Computed values

ZrNbN₂ (space group P4/mmm, #123) / DFT (PBE) / average volume per atom: 11.4 Å³ per atom
InGaSe₂ (space group R3m, #160) / PET-OMat-S+D3(BJ) (machine-learned potential) / average volume per atom: 26.9 Å³ per atom
Sn₂SiC (space group Cm, #8) / DFT (PBEsol) / calculated band gap: 0.00 eV
Zn₂SeTe (space group P3m1, #156), under biaxial strain of +0.75% in the (112̄0) plane / Stillinger-Weber (force field) / lowest optical-branch frequency at the BZ center (negative for an imaginary mode): 75.72 cm-1